{"formula": "4H-SiC (space group P6₃mc) in which Tl replaces 6.25% of the Si atoms (3.0×10²¹ cm⁻³)", "case": "periodic array of neutral dopants, site beside 4 C (hexagonal), at the undoped r2SCAN lattice, a competing form, moved to the site beside 4 C (quasi-cubic), site symmetry 3m", "xc": "r2SCAN", "remark": "not checked against measurements", "ΔE relative to the most stable form with 3m site symmetry [eV]": 0.10, "average bond length around Tl [Å]": 2.135, "minimum nearest-neighbour distance of Tl [Å]": 2.116, "d_max(Tl–NN) [Å]": 2.141, "off-centre displacement of thallium [Å]": 0.09}